Relaxed structures from a DFT study of Ge on Al's site next to Y on Al's site in Al2O3 (R-3c)

They can include metastable forms and reference structures, such as a clean host or a free molecule. Learned potentials proposed many of the starting structures, and made any amorphous part.

A periodic cell (Al74GeO114Y, charge +1), relaxed in HSE06:
190
Lattice="4.7529 10.9763 -4.3267 7.1293 -9.6043 -4.3267 -11.8822 -1.372 -4.3267" pbc="T T T"
O -0.73 -1.486 -11.889
O 1.65 0.116 -11.911
O -0.907 1.376 -11.915
Al -0.002 0.001 -11.066
Al 0.012 -2.741 -10.568
Al -2.378 1.373 -10.58
Al 2.376 1.372 -10.579
O -1.644 -5.366 -9.731
O -3.829 -4.105 -9.725
O 0.924 -4.115 -9.726
O -1.639 -2.851 -9.736
O 3.106 -2.857 -9.742
O -4.011 -1.258 -9.747
O 5.475 -1.257 -9.743
O 0.737 -1.249 -9.729
O -1.45 0.004 -9.743
O 3.293 0.002 -9.736
O -4.017 1.263 -9.736
O 0.731 1.264 -9.736
O 5.466 1.264 -9.729
O -1.651 2.855 -9.742
O 3.104 2.851 -9.736
O -3.827 4.11 -9.728
O 0.925 4.102 -9.729
O -1.65 5.373 -9.726
Al -4.765 -5.466 -8.876
Al 0.002 -5.486 -8.89
Al -2.371 -1.375 -8.898
Al 2.389 -1.384 -8.912
Al 7.128 -1.366 -8.898
Al -4.737 2.741 -8.883
Al -0.018 2.739 -8.913
Al 4.757 2.762 -8.912
Al -2.376 6.857 -8.89
Al -4.754 -8.209 -8.401
Al -2.373 -4.121 -8.413
Al 2.368 -4.115 -8.411
Al -4.73 -0.004 -8.41
Al -0.018 0.005 -8.427
Al 4.757 -0.017 -8.427
Al 9.508 0.005 -8.413
Al -2.372 4.123 -8.411
Al 2.389 4.129 -8.427
Al -4.773 8.22 -8.401
O -0.926 -9.605 -7.584
O -3.101 -8.347 -7.585
O -0.733 -6.763 -7.589
O -5.487 -6.748 -7.553
O -3.299 -5.486 -7.562
O 1.453 -5.49 -7.571
O -5.488 -4.237 -7.566
O -0.725 -4.236 -7.574
O 4.003 -4.214 -7.564
O -3.08 -2.641 -7.57
O 1.643 -2.621 -7.578
O 6.397 -2.619 -7.576
O -5.586 -1.434 -7.591
O -0.914 -1.369 -7.578
O 3.825 -1.381 -7.587
O 8.579 -1.347 -7.57
O -3.091 -0.114 -7.576
O 1.647 -0.092 -7.558
O 6.395 -0.107 -7.578
O -5.423 1.502 -7.562
O -0.733 1.494 -7.587
O 4.009 1.473 -7.558
O 8.784 1.491 -7.574
O 1.473 2.736 -7.558
O 6.201 2.734 -7.578
O -3.275 2.756 -7.564
O -5.476 4.003 -7.563
O -0.716 4.003 -7.578
O 4.036 4.004 -7.587
O 8.781 4.004 -7.571
O -7.846 5.598 -7.566
O -3.105 5.603 -7.571
O 1.648 5.592 -7.578
O -5.672 6.854 -7.553
O -0.93 6.862 -7.574
O -3.115 8.132 -7.589
O -7.516 -0.109 -7.546
Al -7.132 -6.862 -6.726
Al -2.376 -6.859 -6.739
Al 2.376 -6.857 -6.726
Al -4.718 -2.775 -6.731
Al -0.011 -2.751 -6.733
Al 4.757 -2.742 -6.733
Al 9.515 -2.698 -6.731
Al -7.043 1.422 -6.699
Al -2.378 1.367 -6.733
Ge 2.376 1.372 -6.669
Al 7.14 1.367 -6.733
Al -4.75 5.487 -6.726
Al -0.001 5.501 -6.733
Al 4.749 5.492 -6.733
Al -2.377 9.603 -6.739
Al 0.001 -5.488 -6.253
Al -2.382 -1.381 -6.256
Al 2.378 -1.42 -6.253
Al 7.139 -1.371 -6.256
Al -0.043 2.767 -6.253
Al 4.793 2.77 -6.253
Al -2.377 6.859 -6.253
Al 2.37 6.869 -6.256
Al 2.367 -9.595 -6.242
Al -4.757 -5.5 -6.241
Al 4.724 -5.464 -6.243
Al -7.054 -1.371 -6.239
Al -9.545 2.809 -6.239
Al -4.719 2.757 -6.243
Al 7.123 6.824 -6.243
O -8.787 -1.451 -5.49
O 3.149 0.077 -5.461
O -8.609 1.348 -5.49
O 0.868 1.351 -5.461
O 3.112 2.689 -5.461
O 3.101 -8.118 -5.399
O 0.921 -6.858 -5.415
O 5.663 -6.852 -5.405
O -1.649 -5.606 -5.416
O 3.095 -5.601 -5.401
O 7.832 -5.576 -5.361
O -8.78 -4.017 -5.405
O -4.027 -4.016 -5.41
O 0.725 -4.013 -5.409
O 5.471 -3.999 -5.4
O -6.202 -2.753 -5.405
O -1.461 -2.757 -5.421
O 3.293 -2.754 -5.399
O -4.017 -1.492 -5.398
O 0.716 -1.506 -5.426
O 5.491 -1.497 -5.42
O -6.369 0.121 -5.361
O -1.666 0.109 -5.42
O -3.822 1.378 -5.4
O 5.699 1.374 -5.426
O -6.39 2.638 -5.405
O -1.656 2.641 -5.399
O -4.022 4.236 -5.401
O 0.713 4.249 -5.426
O 5.491 4.23 -5.399
O -1.462 5.495 -5.409
O 3.303 5.504 -5.42
O 5.48 6.738 -5.4
O 0.718 6.76 -5.421
O 3.092 8.341 -5.398
O 0.912 9.611 -5.41
Al 4.749 -8.231 -4.563
Al -2.382 -4.12 -4.572
Al 2.365 -4.129 -4.557
Al -0.06 -0.065 -4.581
Al -9.506 0 -4.563
Al 4.839 -0.019 -4.581
Al -2.382 4.132 -4.557
Al 2.35 4.2 -4.581
Al -4.728 -0.001 -4.55
Al 4.739 8.211 -4.55
Al 2.379 -6.868 -4.085
Al -0.015 -2.762 -4.083
Al -4.759 -2.745 -4.086
Al 4.744 -2.75 -4.084
Al -7.109 1.361 -4.074
Al -2.377 1.382 -4.084
Al -0.009 5.51 -4.083
Al 4.762 5.484 -4.084
Y 2.376 1.372 -3.678
O -0.826 -1.306 -3.264
O 4.014 -1.24 -3.263
O -0.705 1.259 -3.263
O 3.819 4.097 -3.263
O 1.658 5.484 -3.264
O 1.648 -5.402 -3.237
O -0.931 -4.126 -3.25
O 3.828 -4.12 -3.236
O -3.124 -2.873 -3.244
O 1.635 -2.914 -3.235
O -5.478 -1.261 -3.235
O 1.287 -0.298 -3.219
O -3.302 0.011 -3.239
O -5.477 1.265 -3.226
O -3.106 2.861 -3.236
O 1.475 3.15 -3.219
O -0.966 4.157 -3.235
Al 2.375 -1.472 -2.372
Al -2.421 -1.387 -2.404
Al -0.087 2.795 -2.372
Al -0.037 -0.066 -1.913
O 0.76 1.475 -1.163
O -1.66 -0.112 -1.078
O 0.912 -1.405 -1.034

A periodic cell (Al74GeO114Y, charge -1), relaxed in HSE06:
190
Lattice="4.7529 10.9763 -4.3267 7.1293 -9.6043 -4.3267 -11.8822 -1.372 -4.3267" pbc="T T T"
O -0.731 -1.478 -11.914
O 1.653 0.119 -11.878
O -0.908 1.372 -11.883
Al 0.003 -0.013 -11.057
Al -0.012 -2.756 -10.593
Al -2.362 1.379 -10.578
Al 2.372 1.372 -10.544
O 0.702 -1.28 -9.787
O 5.516 1.261 -9.798
O 0.914 4.148 -9.765
O -1.664 5.394 -9.757
O -1.661 -5.382 -9.734
O -3.839 -4.109 -9.725
O 0.906 -4.134 -9.746
O -1.653 -2.868 -9.741
O 3.071 -2.857 -9.741
O -3.994 -1.278 -9.749
O 5.493 -1.25 -9.743
O -1.459 -0.003 -9.734
O 3.293 0.003 -9.698
O -3.999 1.257 -9.729
O 0.734 1.277 -9.677
O -1.652 2.863 -9.748
O 3.102 2.856 -9.685
O -3.833 4.109 -9.742
Al -4.747 -5.496 -8.905
Al -0.016 -5.499 -8.901
Al -2.38 -1.394 -8.899
Al 2.331 -1.415 -8.89
Al 7.155 -1.373 -8.897
Al -4.752 2.73 -8.893
Al 4.805 2.726 -8.911
Al -0.025 2.811 -8.878
Al -2.376 6.871 -8.896
Al -4.747 -8.234 -8.41
Al 2.368 -4.162 -8.41
Al -2.383 -4.123 -8.421
Al -4.747 -0.013 -8.418
Al -0.047 -0.023 -8.425
Al 4.805 -0.047 -8.437
Al 9.517 0.002 -8.423
Al -2.439 4.134 -8.43
Al 2.374 4.177 -8.426
Al -4.756 8.242 -8.408
O -0.925 -9.595 -7.558
O -3.105 -8.346 -7.551
O -0.738 -6.758 -7.556
O -5.475 -6.746 -7.578
O -3.297 -5.485 -7.577
O 1.442 -5.521 -7.571
O -5.477 -4.232 -7.571
O -0.739 -4.243 -7.573
O 4.015 -4.241 -7.562
O -3.118 -2.646 -7.576
O 6.383 -2.618 -7.563
O -5.66 -1.384 -7.571
O -0.967 -1.401 -7.587
O 3.825 -1.38 -7.574
O 8.604 -1.381 -7.586
O 1.473 -0.436 -7.594
O -3.111 -0.118 -7.575
O 6.457 -0.135 -7.589
O -5.485 1.475 -7.576
O -0.742 1.487 -7.563
O 4.38 1.484 -7.625
O 8.802 1.485 -7.578
O -3.32 2.737 -7.579
O 6.317 2.8 -7.551
O -5.462 4.009 -7.565
O 8.807 4.012 -7.58
O -0.861 4.051 -7.601
O -7.851 5.616 -7.568
O -3.138 5.628 -7.588
O -5.675 6.867 -7.574
O -0.94 6.882 -7.58
O -3.111 8.144 -7.561
O 1.649 -2.759 -7.549
O 1.289 3.069 -7.518
O 4.001 4.014 -7.504
O 1.648 5.647 -7.531
Ge 2.434 1.328 -6.999
Al -7.113 -6.86 -6.735
Al -2.39 -6.857 -6.733
Al 2.375 -6.871 -6.731
Al -0.007 -2.755 -6.746
Al 9.497 -2.755 -6.73
Al -4.755 -2.745 -6.735
Al 4.736 -2.747 -6.723
Al -7.134 1.365 -6.729
Al -2.41 1.364 -6.731
Al 7.172 1.354 -6.739
Al -4.764 5.498 -6.725
Al -0.085 5.496 -6.745
Al 4.786 5.547 -6.738
Al -2.365 9.628 -6.737
Al 2.395 -9.601 -6.271
Al -4.761 -5.473 -6.265
Al 0.001 -5.492 -6.254
Al 4.754 -5.495 -6.25
Al -2.382 -1.376 -6.261
Al 7.132 -1.379 -6.252
Al -9.507 2.733 -6.295
Al -0.096 2.724 -6.261
Al 4.884 2.7 -6.271
Al -2.422 6.895 -6.251
Al 7.166 6.879 -6.254
Al 2.373 6.95 -6.287
Al -7.13 -1.377 -6.246
Al 2.349 -1.425 -6.239
Al -4.766 2.742 -6.249
O 3.117 -8.119 -5.418
O 0.922 -6.859 -5.398
O 5.676 -6.86 -5.4
O -1.651 -5.592 -5.401
O 3.105 -5.604 -5.407
O 7.86 -5.612 -5.402
O -8.766 -3.988 -5.406
O -4.024 -4.002 -5.402
O 0.721 -4.017 -5.405
O 5.484 -4.012 -5.407
O 3.304 -2.78 -5.407
O -6.202 -2.74 -5.403
O -1.466 -2.741 -5.429
O -8.778 -1.481 -5.391
O -4.025 -1.483 -5.416
O 0.698 -1.502 -5.393
O 5.489 -1.496 -5.404
O -6.403 0.106 -5.402
O -1.662 0.11 -5.413
O 5.759 1.327 -5.405
O -8.579 1.374 -5.395
O -3.855 1.361 -5.417
O 3.368 2.355 -5.373
O -6.394 2.624 -5.389
O -1.721 2.622 -5.411
O -4.039 4.224 -5.406
O 5.485 4.241 -5.401
O 0.376 4.264 -5.425
O -1.559 5.568 -5.383
O 3.449 5.753 -5.448
O 0.73 6.748 -5.409
O 5.567 6.79 -5.398
O 3.116 8.392 -5.426
O 0.932 9.61 -5.42
O 3.095 -0.063 -5.305
O 0.853 1.443 -5.308
Y 2.367 4.075 -4.903
Al 4.763 -8.229 -4.568
Al -2.368 -4.089 -4.577
Al 2.371 -4.119 -4.57
Al -9.504 0.007 -4.557
Al -4.761 -0.004 -4.577
Al -0.016 0.015 -4.558
Al 4.761 -0.019 -4.561
Al -2.392 4.13 -4.569
Al 4.765 8.24 -4.578
Al 2.415 -6.838 -4.089
Al 4.757 -2.752 -4.084
Al -4.755 -2.737 -4.098
Al 0.01 -2.723 -4.103
Al 2.395 1.281 -4.116
Al -7.131 1.373 -4.087
Al -2.389 1.381 -4.088
Al -0.067 5.509 -4.06
Al 4.796 5.524 -4.065
O 1.664 -5.364 -3.252
O -0.91 -4.079 -3.289
O -3.103 -2.819 -3.256
O 1.661 -2.85 -3.253
O -5.474 -1.262 -3.263
O -3.301 0.008 -3.254
O -5.478 1.26 -3.251
O 3.839 -4.124 -3.244
O -0.733 -1.251 -3.249
O 4.05 -1.292 -3.205
O 1.44 -0.022 -3.224
O 4.042 1.219 -3.213
O -0.758 1.257 -3.218
O 1.665 2.77 -3.176
O -3.119 2.854 -3.244
O -0.947 4.109 -3.227
O 3.897 4.16 -3.185
O 1.577 5.406 -3.196
Al 2.385 -1.374 -2.399
Al -2.366 -1.336 -2.409
Al 0.008 2.73 -2.397
Al 0.007 0.003 -1.917
O 0.926 -1.365 -1.075
O -1.646 -0.096 -1.084
O 0.719 1.47 -1.048

A periodic cell (Al74GeO114Y, charge +1), relaxed in DD-r2SCAN (32.2% exact exchange):
190
Lattice="4.7188 10.8976 -4.2966 7.0782 -9.5354 -4.2966 -11.797 -1.3622 -4.2966" pbc="T T T"
O -0.725 -1.475 -11.808
O 1.638 0.114 -11.832
O -0.899 1.365 -11.836
Al -0.002 0.001 -10.99
Al 0.012 -2.721 -10.497
Al -2.361 1.363 -10.509
Al 2.359 1.362 -10.508
O -1.632 -5.329 -9.666
O -3.803 -4.075 -9.659
O 0.916 -4.086 -9.66
O -1.626 -2.83 -9.67
O 3.084 -2.835 -9.675
O -3.981 -1.25 -9.682
O 0.733 -1.241 -9.663
O 5.435 -1.249 -9.677
O -1.44 0.004 -9.677
O 3.268 0.002 -9.671
O -3.987 1.254 -9.67
O 0.727 1.255 -9.671
O 5.426 1.255 -9.663
O -1.638 2.833 -9.675
O 3.082 2.829 -9.671
O -3.8 4.08 -9.662
O 0.918 4.072 -9.663
O -1.638 5.335 -9.66
Al -4.731 -5.426 -8.816
Al 0.002 -5.447 -8.829
Al -2.353 -1.365 -8.837
Al 2.372 -1.374 -8.85
Al 7.076 -1.356 -8.837
Al -4.703 2.721 -8.823
Al -0.017 2.718 -8.85
Al 4.721 2.741 -8.85
Al -2.359 6.808 -8.829
Al -2.356 -4.091 -8.357
Al 2.35 -4.085 -8.355
Al -4.696 -0.005 -8.354
Al -0.016 0.004 -8.37
Al 4.722 -0.016 -8.37
Al 9.439 0.005 -8.357
Al -2.354 4.093 -8.355
Al 2.37 4.097 -8.37
Al -4.721 -8.149 -8.346
Al -4.74 8.16 -8.346
O -0.919 -9.536 -7.535
O -3.08 -8.287 -7.535
O -5.449 -6.7 -7.502
O -0.728 -6.716 -7.539
O 1.443 -5.451 -7.521
O -3.275 -5.447 -7.511
O -5.45 -4.206 -7.515
O -0.72 -4.206 -7.523
O 3.973 -4.183 -7.513
O -3.058 -2.623 -7.519
O 1.631 -2.603 -7.527
O 6.35 -2.601 -7.525
O -5.542 -1.426 -7.54
O -0.906 -1.359 -7.527
O 3.798 -1.37 -7.535
O 8.518 -1.337 -7.519
O -7.452 -0.106 -7.498
O -3.069 -0.113 -7.525
O 1.637 -0.087 -7.505
O 6.348 -0.105 -7.527
O -5.383 1.491 -7.511
O -0.727 1.482 -7.535
O 3.975 1.461 -7.505
O 8.721 1.48 -7.523
O -3.251 2.737 -7.513
O 1.465 2.712 -7.505
O 6.156 2.714 -7.527
O -5.437 3.975 -7.512
O -0.711 3.975 -7.527
O 4.005 3.974 -7.535
O 8.717 3.975 -7.521
O -7.79 5.557 -7.515
O -3.084 5.562 -7.521
O 1.635 5.55 -7.527
O -5.631 6.805 -7.502
O -0.924 6.813 -7.523
O -3.093 8.075 -7.539
Al -7.081 -6.813 -6.68
Al -2.359 -6.811 -6.693
Al 2.359 -6.808 -6.68
Al -4.683 -2.757 -6.685
Al -0.01 -2.732 -6.688
Al 4.723 -2.722 -6.687
Al 9.447 -2.677 -6.685
Al -6.99 1.412 -6.655
Al -2.36 1.357 -6.687
Al 7.089 1.357 -6.688
Al -4.717 5.447 -6.68
Al -0.002 5.461 -6.688
Al 4.714 5.451 -6.687
Al -2.36 9.534 -6.693
Ge 2.359 1.362 -6.617
Al 2.35 -9.526 -6.2
Al -4.723 -5.462 -6.2
Al 0.001 -5.449 -6.212
Al 4.689 -5.425 -6.202
Al -7 -1.362 -6.201
Al -2.364 -1.372 -6.215
Al 2.36 -1.409 -6.211
Al 7.088 -1.361 -6.215
Al -4.684 2.737 -6.202
Al -0.041 2.746 -6.211
Al 4.758 2.749 -6.211
Al -9.478 2.792 -6.201
Al -2.361 6.81 -6.212
Al 2.353 6.819 -6.215
Al 7.071 6.774 -6.202
O -8.725 -1.437 -5.46
O -8.55 1.335 -5.46
O 3.079 -8.061 -5.364
O 0.913 -6.809 -5.379
O 5.622 -6.804 -5.37
O -1.637 -5.567 -5.38
O 3.073 -5.56 -5.365
O -8.717 -3.989 -5.37
O -3.998 -3.988 -5.374
O 0.72 -3.986 -5.374
O 5.431 -3.971 -5.364
O -6.159 -2.734 -5.369
O -1.452 -2.739 -5.385
O 3.268 -2.734 -5.363
O -3.988 -1.481 -5.362
O 0.711 -1.496 -5.392
O 5.452 -1.486 -5.384
O -1.654 0.107 -5.384
O 3.125 0.078 -5.424
O 0.864 1.34 -5.424
O -3.796 1.368 -5.364
O 5.658 1.364 -5.392
O -6.344 2.619 -5.37
O -1.643 2.622 -5.363
O 3.087 2.668 -5.424
O -3.993 4.204 -5.365
O 0.708 4.218 -5.392
O 5.451 4.198 -5.363
O -1.453 5.456 -5.374
O 3.278 5.464 -5.384
O 0.713 6.712 -5.385
O 5.441 6.689 -5.364
O 3.07 8.28 -5.362
O 0.904 9.542 -5.374
O 7.776 -5.535 -5.325
O -6.323 0.119 -5.325
Al -0.058 -0.064 -4.552
Al 4.802 -0.018 -4.552
Al 2.332 4.168 -4.552
Al 4.715 -8.173 -4.533
Al -2.365 -4.091 -4.541
Al 2.348 -4.1 -4.526
Al -9.438 0 -4.532
Al -4.694 -0.002 -4.519
Al -2.366 4.103 -4.526
Al 4.704 8.151 -4.519
Al 2.362 -6.819 -4.059
Al -4.725 -2.726 -4.06
Al -0.016 -2.743 -4.057
Al 4.71 -2.729 -4.058
Al -2.36 1.372 -4.058
Al 4.727 5.444 -4.058
Al -0.009 5.471 -4.057
Al -7.057 1.351 -4.049
Y 2.359 1.362 -3.632
O 1.635 -5.365 -3.216
O -0.924 -4.098 -3.229
O 3.801 -4.09 -3.215
O -3.102 -2.852 -3.223
O 1.622 -2.896 -3.214
O -5.44 -1.253 -3.214
O -0.824 -1.299 -3.244
O 3.984 -1.231 -3.243
O 1.274 -0.305 -3.202
O -3.278 0.011 -3.218
O -5.438 1.257 -3.205
O -0.699 1.251 -3.243
O -3.084 2.839 -3.215
O 1.458 3.135 -3.202
O -0.96 4.129 -3.214
O 3.791 4.066 -3.243
O 1.645 5.449 -3.244
Al 2.358 -1.464 -2.358
Al -2.406 -1.378 -2.388
Al -0.088 2.776 -2.358
Al -0.039 -0.069 -1.904
O 0.758 1.463 -1.164
O -1.648 -0.111 -1.072
O 0.904 -1.396 -1.029

A periodic cell (Al74GeO114Y, charge -1), relaxed in DD-r2SCAN (32.2% exact exchange):
190
Lattice="4.7188 10.8976 -4.2966 7.0782 -9.5354 -4.2966 -11.797 -1.3622 -4.2966" pbc="T T T"
O -0.726 -1.467 -11.827
O 1.641 0.117 -11.792
O -0.899 1.362 -11.797
Al 0.003 -0.013 -10.974
Al -0.012 -2.737 -10.516
Al -2.343 1.369 -10.5
Al 2.355 1.362 -10.465
O -1.649 -5.347 -9.667
O -3.812 -4.082 -9.655
O 0.898 -4.107 -9.676
O -1.641 -2.848 -9.67
O 3.048 -2.837 -9.671
O -3.964 -1.271 -9.678
O 0.698 -1.273 -9.715
O 5.455 -1.242 -9.674
O -1.448 -0.003 -9.661
O -3.969 1.248 -9.658
O 5.476 1.252 -9.724
O -1.638 2.842 -9.675
O -3.806 4.078 -9.672
O 0.907 4.117 -9.69
O -1.652 5.356 -9.686
O 3.269 0.001 -9.627
O 0.73 1.268 -9.603
O 3.081 2.834 -9.611
Al -4.713 -5.459 -8.839
Al -0.018 -5.461 -8.835
Al -2.361 -1.384 -8.833
Al 2.313 -1.407 -8.823
Al 7.105 -1.364 -8.832
Al -4.718 2.71 -8.826
Al 4.771 2.705 -8.844
Al -0.022 2.791 -8.805
Al -2.359 6.821 -8.831
Al -2.367 -4.094 -8.361
Al 2.351 -4.136 -8.35
Al 4.773 -0.05 -8.377
Al -4.712 -0.014 -8.356
Al -0.043 -0.024 -8.359
Al 9.45 0.002 -8.362
Al -2.422 4.104 -8.37
Al 2.356 4.148 -8.363
Al -4.712 -8.176 -8.35
Al -4.722 8.183 -8.347
O 4.354 1.468 -7.561
O -0.918 -9.526 -7.502
O -3.083 -8.286 -7.494
O -5.436 -6.7 -7.522
O -0.734 -6.712 -7.5
O 1.431 -5.485 -7.516
O -3.273 -5.447 -7.521
O -5.438 -4.201 -7.516
O -0.735 -4.215 -7.518
O 3.985 -4.212 -7.506
O 1.637 -2.75 -7.491
O -3.097 -2.629 -7.52
O 6.337 -2.601 -7.507
O -5.62 -1.375 -7.516
O -0.961 -1.393 -7.531
O 3.799 -1.374 -7.521
O 8.543 -1.372 -7.531
O 1.458 -0.45 -7.532
O -3.089 -0.117 -7.519
O 6.411 -0.134 -7.533
O -5.446 1.462 -7.521
O -0.735 1.477 -7.505
O 8.74 1.473 -7.522
O -3.296 2.717 -7.523
O 6.274 2.779 -7.495
O -5.424 3.979 -7.51
O -0.859 4.024 -7.544
O 8.744 3.983 -7.524
O -7.794 5.575 -7.512
O -3.118 5.586 -7.533
O 1.637 5.608 -7.472
O -5.634 6.817 -7.518
O -0.934 6.833 -7.524
O -3.09 8.086 -7.505
O 1.28 3.067 -7.443
O 3.971 3.986 -7.444
Ge 2.439 1.316 -6.949
Al -7.061 -6.812 -6.684
Al -2.373 -6.808 -6.681
Al 2.357 -6.823 -6.68
Al -4.721 -2.727 -6.684
Al -0.008 -2.737 -6.696
Al 4.701 -2.729 -6.673
Al 9.429 -2.737 -6.681
Al 7.124 1.342 -6.688
Al -7.084 1.354 -6.68
Al -2.392 1.354 -6.681
Al -4.731 5.458 -6.675
Al -0.087 5.456 -6.693
Al 4.754 5.51 -6.687
Al -2.349 9.558 -6.686
Al -9.439 2.712 -6.257
Al 2.377 -9.533 -6.225
Al 0 -5.454 -6.208
Al 4.72 -5.457 -6.204
Al -4.727 -5.435 -6.218
Al -7.08 -1.367 -6.203
Al -2.366 -1.367 -6.216
Al 2.327 -1.421 -6.196
Al 7.082 -1.371 -6.207
Al -4.732 2.72 -6.204
Al -0.095 2.703 -6.212
Al 4.858 2.681 -6.225
Al -2.407 6.846 -6.206
Al 7.116 6.829 -6.209
Al 2.356 6.903 -6.24
O 3.095 -8.062 -5.377
O 0.915 -6.811 -5.356
O 5.634 -6.812 -5.359
O -1.639 -5.552 -5.358
O 3.083 -5.564 -5.366
O 7.805 -5.572 -5.364
O -8.702 -3.96 -5.367
O -3.996 -3.975 -5.361
O 0.715 -3.992 -5.364
O 5.445 -3.985 -5.366
O 3.279 -2.761 -5.366
O -6.159 -2.721 -5.364
O -1.457 -2.723 -5.388
O -8.715 -1.469 -5.352
O -3.996 -1.473 -5.375
O 5.45 -1.486 -5.365
O -6.358 0.103 -5.363
O -1.649 0.108 -5.372
O -3.829 1.35 -5.377
O 5.718 1.318 -5.363
O -8.519 1.363 -5.357
O 3.339 2.323 -5.357
O -6.35 2.605 -5.351
O -1.709 2.602 -5.37
O -4.01 4.191 -5.366
O 0.36 4.234 -5.377
O 5.445 4.209 -5.36
O 3.426 5.719 -5.406
O 0.725 6.7 -5.368
O 5.53 6.742 -5.358
O 3.095 8.333 -5.385
O 0.925 9.54 -5.379
O 0.692 -1.495 -5.35
O 3.072 -0.06 -5.282
O 0.85 1.431 -5.27
O -1.553 5.531 -5.341
Y 2.347 4.043 -4.892
Al 4.729 -8.17 -4.531
Al -2.351 -4.06 -4.541
Al 2.353 -4.091 -4.534
Al -9.436 0.007 -4.521
Al -4.728 -0.004 -4.541
Al -0.015 0.013 -4.525
Al 4.726 -0.019 -4.529
Al -2.375 4.099 -4.534
Al 4.731 8.181 -4.541
Al 2.398 -6.789 -4.059
Al -4.721 -2.718 -4.067
Al 0.01 -2.704 -4.072
Al 4.722 -2.733 -4.055
Al 2.374 1.27 -4.086
Al -7.081 1.363 -4.057
Al -2.372 1.37 -4.058
Al -0.067 5.468 -4.027
Al 4.76 5.484 -4.034
O -0.902 -4.049 -3.263
O 1.652 -5.327 -3.226
O 3.813 -4.095 -3.219
O -3.081 -2.797 -3.23
O 1.649 -2.83 -3.227
O -5.436 -1.253 -3.237
O 4.018 -1.282 -3.184
O -0.728 -1.243 -3.223
O -3.277 0.008 -3.228
O 1.431 -0.024 -3.2
O -5.441 1.25 -3.225
O -0.752 1.248 -3.195
O 4.011 1.212 -3.194
O 1.652 2.749 -3.157
O -3.098 2.831 -3.218
O -0.942 4.079 -3.2
O 3.869 4.125 -3.169
O 1.567 5.366 -3.175
Al 2.367 -1.365 -2.379
Al -2.349 -1.326 -2.388
Al 0.007 2.71 -2.378
Al 0.007 0.003 -1.903
O 0.919 -1.355 -1.065
O -1.633 -0.094 -1.073
O 0.715 1.459 -1.039
